HSE06-D3(BJ)//r²SCAN+rVV10 run on α-cristobalite SiO2(101) with 4.9 OCH3 per nm², reaction aniline → C6H6N(CH3)* + H* (in which the surface's O-C bond parts, with what it took from the surface in brackets), 1.63 nm² cell (remark: r2SCAN+rVV10 missed its lab check on barriers) finished: activation barrier (from the adsorbed state) = 3.05 eV, transition-state energy (relative to the separated reactants) = 2.40 eV
r²SCAN+rVV10 run on 2×1-reconstructed Si(100) with both atoms of each dimer terminated by one H apiece, reaction Si-H* + Si3H8 → Si-SiH2(SiH3)* + SiH4, surface cell area 1.18 nm² (remark: this method missed its lab check on barriers) finished: activation barrier (from the adsorbed state) = 2.22 eV, transition-state energy (relative to the separated reactants) = 1.79 eV